We ran GGA-PBE on Hf₆ZrInN₈ in Fm3̄m, #225 (remark: doubtful: it includes the strain energy of another functional's geometry) and found that its energy of mixing from Hf3ZrN4 and Hf3InN4 in the Pm-3m structure is 30.10 meV/atom.